p(2×2) asymmetric-dimer phase of bare Ge(100), band of the antisymmetric C-H stretch of CH3 bonded to Si (6 modes per cell) at the reacting site after the step SiMe3(NMe2) → SiMe3* + NMe2*, 1.3 nm² cell
functional: rev-vdW-DF2
remark: the product may have lower forms
harmonic freq. (intensity-weighted avg.): 2996 cm⁻¹

OH/H-terminated Si(100)-(2×1) (one of each per dimer, all OH on the same side of the dimer row), band of the O-H stretch of OH bonded to Hf and Si (one mode per cell) at the reacting site before the step O-H* + O-HfCl3* → (O)2HfCl2* + HCl (earlier: HfCl4 binds at O-H and loses Cl as HCl), 1.2 nm² cell
functional: rev-vdW-DF2
vibrational frequency in the harmonic approximation: 3577 cm⁻¹

zinc-blende GaP (F-43m), defect pair of H in an interstitial position and O on the P site, charge 0, C3v symmetry, local vibrational mode: the highest of 4, mainly a stretch of Ga-H
functional: HSE06 at r2SCAN's lattice
remark: the cell may be too small
harmonic frequency calculated in the 64-atom host supercell with one k-point: 2104 cm⁻¹

SiO2(101) (α-cristobalite, 4.9 single silanols/nm²), band of the umbrella of CH3 bonded to C (one mode per cell) at the reacting site after the step O-SiMe3* + ZnEt2 → O-ZnEt* + SiMe3Et (earlier: SiMe3(NMe2) binds at O-H and loses NMe2 as HNMe2), 1.6 nm² cell
functional: rev-vdW-DF2
remark: such values missed their lab check in r2SCAN+rVV10; the product may have lower forms
vibrational frequency in the harmonic approximation: 1368 cm⁻¹

β-Si3N4(0001) with 6.0 NH2 and 6.0 NH per nm², loss peak (mostly the N-H stretch of weakly hydrogen-bonded NH bonded to two Si) in the infrared difference spectrum (after less before, reacting groups only, field normal to the surface, 20 cm-1 line width) of the step N-H* + HfI4 → N-HfI3* + HI, 1.5 nm² cell
functional: r2SCAN+rVV10
remark: such values missed their lab check in r2SCAN+rVV10; the product may have lower forms
vibrational frequency in the harmonic approximation: 3393 cm⁻¹

hexagonal La2O3, defect pair of H in an interstitial position and Si on the La site, charge +2, C1 but nearly Cs symmetry, local vibrational mode: the 6th highest of 7
functional: DFT-r2SCAN
remark: its lab check passed, but had no case like this; may depend on the cell's size and k-points
vibrational frequency in the harmonic approximation: 789 cm⁻¹
wavenumber ν̃ in the harmonic approximation (Si-30 replacing Si-28 on the defect's Si site): 782 cm⁻¹

Ir(111) + 1/4 ML O (fcc hollows, 2×2), gain peak (mostly the symmetric C-H stretch of CH3 bonded to Pt) in the infrared difference spectrum (after less before, reacting groups only, field normal to the surface, 20 cm-1 line width) of the step Pt(MeCp)Me3 → C9H15Pt* + H* (Pt(MeCp)Me3 dissociates at a C-H bond of the ring's methyl), 1.0 nm² cell
functional: r2SCAN+rVV10
remark: such values missed their lab check in r2SCAN+rVV10; the product may have lower forms
vibrational frequency in the harmonic approximation: 3024 cm⁻¹

2H-MoS2 (P63/mmc), N on S's site next to Ti on Mo's site, 2H polytype, at the measured lattice, charge -1, Cs symmetry, local vibrational mode: the highest of 5
functional: DFT-r2SCAN
vibrational frequency in the harmonic approximation: 623 cm⁻¹
ν̃_harm (¹⁴N → ¹⁵N at the defect's N): 604 cm⁻¹

bare (0001)-oriented Ru, band of the C-C stretch of CH bonded to two C and Ru (mixed with the skeletal bend at Ru bonded to two C and 9 Ru; bend of CH bonded to two C and Ru; the 3rd highest in wavenumber of 4 such; one mode per cell) at the reacting site after the step C5H5* → C5H4* + H* (earlier: Cp is adsorbed alone), 1.0 nm² cell
functional: rev-vdW-DF2
remark: such values missed their lab check in r2SCAN+rVV10; the product may have lower forms
vibrational frequency in the harmonic approximation: 986 cm⁻¹

bare (110)-oriented Mo, band of the rock of CH3 bonded to Si (mixed with the rock of CH3 bonded to Mo and Si; the lower in wavenumber of 2 such; one mode per cell) at the reacting site after the step SiHMe3 → SiMe3* + H*, 1.1 nm² cell
functional: rev-vdW-DF2
remark: such values missed their lab check in r2SCAN+rVV10; the product may have lower forms
vibrational frequency in the harmonic approximation: 713 cm⁻¹

OH-terminated amorphous InGaZnO4 (6.9 OH nm⁻²), band of the bend of OH bonded to Ga and In (mixed with the bend of OH bonded to Ga; the lower in wavenumber of 2 such; one mode per cell) at the reacting site after the step O-AlCl2* + H2O → O-AlCl(OH)* + HCl (earlier: AlCl3 monomer binds at O-H and loses Cl as HCl), 1.2 nm² cell
functional: DFT-PBEsol
remark: such values missed their lab check in r2SCAN+rVV10; one small patch, and a learned potential made the glass; the product may have lower forms
vibrational frequency in the harmonic approximation: 893 cm⁻¹

wurtzite GaN (P63mc), B on Ga's site next to interstitial Be, charge 0, C1 but nearly Cs symmetry, local vibrational mode: the highest of 13, mainly a stretch of N-B
functional: HSE06 at r2SCAN's lattice
vibrational frequency in the harmonic approximation: 1211 cm⁻¹